Simulation summary

- bare hexagonal La2O3(0001), N atom (in C6H18HfN3; bonded to 2 C and Hf; one of 2 alike) of the adsorbed product of the step Hf(NMe2)4 → Hf(NMe2)3* + NMe2*, coverage 0.83 per nm²: r2SCAN+rVV10 (remark: the product may have lower forms) smallest bonded N–C distance 1.44 Å, N-C bond length (max) 1.45 Å, d(N–Hf) 2.08 Å, height above the topmost non-hydrogen atom of the adsorbate-free surface 3.8 Å
- rs-MgO (16-f.u. supercell, 4 Mg replaced with Be), single SQS, (111) film under 0% biaxial strain, space group P1: r2SCAN+rVV10 (remark: not checked against measurements; for one orientation of the dopants) effective number of neighbours coordinating magnesium 5.8, maximum deviation of magnesium from its ideal crystallographic position 0.25 Å, maximum deviation of oxygen from its ideal crystallographic position 0.30 Å
- Be + Ir system (two neutral atoms in free space), ΔE = E<sub>pair</sub> − ΣE_atom, lowest electronic state identified: scalar-relativistic PBE0 (remark: not checked against measurements; lacks spin-orbit coupling, which matters here) interaction energy ΔE<sub>int</sub> at 0.7 Å 159.5 eV, interaction energy ΔE<sub>int</sub> at 0.8 Å 94.43 eV, interaction energy ΔE<sub>int</sub> at 0.9 Å 56.41 eV, interaction energy ΔE<sub>int</sub> at 1 Å 33.89 eV, interaction energy ΔE<sub>int</sub> at 1.1 Å 20.39 eV, interaction energy ΔE<sub>int</sub> at 1.2 Å 12.14 eV
- Al<sub>7</sub>BN<sub>8</sub> in Cm, Sn on the B site, ordered alloy: r2SCAN Sn–N nearest-neighbour bond length for charge +1 2.05 Å, Δr(Sn) from the lattice site, q = +1 0.09 Å, Sn–N nearest-neighbour bond length for charge -1 2.14 Å, Δr(Sn) from the lattice site, q = -1 0.21 Å
- F⁻-induced Si–Si bond scission in the silicon model cluster Si(OH)<sub>3</sub>–SiH<sub>3</sub> in water, with 2 extra explicit water molecules and 1 M etchant, via an associative route: DLPNO-CCSD(T)/CBS//B3LYP-D4 plus ωB97M-V/SMD solvation (remark: this method missed its lab check) G<sub>rel</sub> of the reactant complex (RC) at 25 °C, with the infinitely separated reactants set to zero 1.2 kJ mol⁻¹, relative Gibbs energy of TS1 (Si-F formation, 25 °C, separated reactants taken as zero) 30.2 kJ mol⁻¹, Gibbs free energy at 25 °C of adduct intermediate Int1 referenced to the infinitely separated reactants 11.6 kJ mol⁻¹, Gibbs energy change from the separated reactants to transition state 2 (Si–Si bond scission) at 25 °C 40.7 kJ mol⁻¹, Gibbs free energy change at 25 °C from the separated reactants to the second intermediate, with the bond broken and a new group bonded to the central atom 7.5 kJ mol⁻¹, Gibbs free energy of TS3 (H transfer) relative to the separated reactants at 25 °C 12.4 kJ mol⁻¹
- (Gd,Sc):Hf<sub>0.5</sub>Zr<sub>0.5</sub>O<sub>2</sub>, tetragonal P42/nmc, 6.25% Gd plus 6.25% Sc cation-site substitution with compensating vacancies on 3.12% of O sites, fully relaxed Hf<sub>14</sub>Zr<sub>14</sub>Gd<sub>2</sub>Sc<sub>2</sub>O<sub>62</sub> supercell, one special quasi-random structure: HSE06 on r2SCAN+rVV10 geometries (remark: not checked against measurements; the polar phase is strongly distorted; 4f levels left out) ΔE<sub>HOMO</sub> relative to the polar Pca2_1 phase, aligned at the anions -0.01 eV, CBO with respect to the polar Pca21 phase, aligned at the anions 0.20 eV
- clean (111) surface of iridium, C atom (bonded to 2 O and C, and to Ir of the surface) of intact adsorbed CF3COOH, coverage 0.98 × 10¹⁴ cm⁻²: RPBE ΔSCF on r2SCAN+rVV10 geometries (remark: its lab check passed, but had no case like this) carbon 1s electron binding energy below the Fermi level after calibration against a single experimental peak 286.42 eV
- hexagonal GaN, pair made of In on the Ga site and the H interstitial, charge +1, Cs symmetry, local vibrational mode: the 2nd highest of 6, a bend or wag of H across its bond to N: r2SCAN kinetic energy distribution (KED) fraction for the H atom in the defect 0.95, vibration angle of the defect's H atom with respect to the c-axis 19 °
- the gas-phase dissociative ionization e⁻ + n-C4F9 → 1-C4F8 + F⁺ + 2 e⁻, parent molecule: nonafluorobutyl radical: r2SCAN-D4//ωB97X-D3(BJ) (remark: not checked against measurements) thermochemical threshold at 0 K 20.17 eV
- ferroelectric LiTaO3 in R3c, Al on Li's site: DD-RSH-CAM (+/2+) defect level above the top of the valence band 5.91 eV, (+/2+) defect level below the bottom of the conduction band 0.71 eV
- TiOsGe in Ima2, r2SCAN structure, axes c < a < b: PBEsol average Fermi velocity 2.43 ×10⁵ m/s
- CH2CCH adsorbed on Al-terminated θ-CuAl2(001): RPBE//rev-vdW-DF2 (remark: the same calculation in rev-vdW-DF2 missed its lab check) formation energy referenced to gas-phase CH<sub>4</sub> and H<sub>2</sub> 3.74 eV
- Ni(cyclo[CCHCHCHCH])(NO) adsorbed on Al/Ni-terminated NiAl(110): rev-vdW-DF2 sum of net atomic Bader charges over the adsorbate -2.33 e, change in work function due to adsorption of one adsorbate per 0.94 nm² -0.43 eV, ω<sub>max</sub> of the adsorbate (harmonic) 3146 cm⁻¹
- amorphous In-Ga-O with In:Ga = 1:1, O atom (bonded to 1 In and 2 Ga; 3.12 Å from the defect) at an O vacancy holding one H (charge -1; as H on metal; the missing O was bonded to 3 In and 1 Ga; nearest metals In at 2.0 Å, Ga at 2.1 Å, In at 2.2 Å, In at 2.4 Å and Ga at 3.2 Å): r2SCAN (remark: such values missed their lab check; a learned potential made the glass; it may ionize in a larger cell; metals trap two of the electrons, and in HSE06 such forms are almost never as stable as charge +1) NQCC C_Q for ¹⁷O 5.17 MHz, quadrupolar asymmetry parameter η<sub>Q</sub> 0.29
- SiO<sub>2</sub> (amorphous), one NH3 molecule, in the ring of 9 Si and 9 O forming one cell's limiting constriction, whose centre lies 1.99 Å from the nearest atom of the undistorted network, shortest contact 2.14 Å for H···O: PBE0-D3(BJ) on r2SCAN+rVV10 geometries (remark: not checked against measurements; a learned potential made the glass; a lower path may be missing) permeation barrier (highest point on the lowest-barrier path through the glass, relative to the free gas) 0.18 eV, activation energy for diffusion, from the most stable site to the top of the easiest path through the glass 0.81 eV
- F/Si(100)-(2×1) with F-Si-Si-F dimers, etch step (*Si)2(*SiF)SiF + HF(g) → (*Si)2SiF2 + *SiHF (HF breaking the Si-Si dimer bond; doped with P; P in place of a subsurface Si, two bonds from the site), periodic slab with a lateral area of 1.18 nm²: HSE06-D3(BJ)//r2SCAN+rVV10 (remark: a state is metallic, and so sensitive to the k-mesh; for very heavy doping, and the dopant's effect is uncertain by about 0.1 eV; its electronic state is in doubt; its k-points omit Γ, so the gap may be too wide) theoretical HOMO–LUMO gap of the thin slab with the reaction products adsorbed, including surface states 0.00 eV